First-principles data

When trigonal K2Hf(PO4)2 (P-3) is calculated with hybrid DFT (HSE06), the theoretical Eg is 6.9 eV. We ran r²SCAN, against HSE06's band edges on Na on Sr's site in Ruddlesden-Popper Sr2TiO4 (I4/mmm) and found that its donor ionization energy is 2.70 eV, its depth of the deepest CTL from the closest band edge is 0.82 eV and its acceptor ionization energy is 0.82 eV. We ran DFT (r2SCAN) on SrCu4Al (Cmmm) and found that its net magnetic moment μ is 0.0 μB per atom. When monoclinic silver beryllium aluminum telluride AgBeAlTe3 (P21) is calculated with r²SCAN+rVV10, without spin-orbit coupling, at 300 K, the m*_DOS,e is 1.29 m0 and the valence-band DOS effective mass is 0.83 m0.